At the transition-state theory on rev-vdW-DF2//r²SCAN+rVV10 (no better than guessing on published processes) level, the initial uptake of bis(ethylcyclopentadienyl)ruthenium with no inhibitor on clean Ru(0001) vs. AlN(0001) with 75% of the surface Al atoms terminated by NH2 and 25% by NH3 (under 10 Pa of precursor) (remark: this method missed its lab check on sticking probabilities; first steps on ideal surfaces, not a film's selectivity; this approach missed its lab check on selectivity; uptake on AlN may be too low; uptake on Ru(0001) may be too high) shows a log10 of the relative uptake rate on Ru(0001) versus AlN at 150 °C of 37.0, a log10 of the relative uptake rate on Ru(0001) versus AlN at 250 °C of 30.8 and a log10 of the relative uptake rate on Ru(0001) versus AlN at 350 °C of 26.5.